First-principles data

Ge2Si (Cmcm) by GGA-PBE → incompressibility 70 GPa
LiMoS2 (R-3m) by PET-OMAD-S (machine-learned potential) → incompressibility 81 GPa
LaAs (F-43m) by RPBE → incompressibility 39 GPa; vs observed: LaAs (Fm-3m): bulk modulus 92 GPa
delta2-MoN by r2SCAN meta-GGA → incompressibility 360 GPa; vs observed: MoN (δ, hexagonal): bulk modulus 345 GPa
ScY2N3 (P-3m1) by MACE-MPA-0 (machine-learned potential) → incompressibility 174 GPa
ordered SrW0.5Mo0.5O3 (Fm-3m) by PET-OMat-S (machine-learned potential) → incompressibility 147 GPa
W (Im-3m) by DFT-LDA → incompressibility 339 GPa; vs observed: bulk modulus 311 GPa (bcc, single crystal, 300 K, adiabatic)
ilmenite-type MgGeO3 by PET-MAD-S 1.6 (machine-learned potential) → incompressibility 181 GPa; vs observed: bulk modulus 195 GPa (ilmenite, powder, isothermal, diamond anvil cell XRD)